Simulation summary

We ran DFT-PBEsol on BaThAu2Sb2 (P-6m2, hexagonal) and found that its volume per atom is 28 A^3/atom.
We ran optB86b-vdW on monoclinic AlNbO4 and found that its volume per atom is 12 A^3/atom.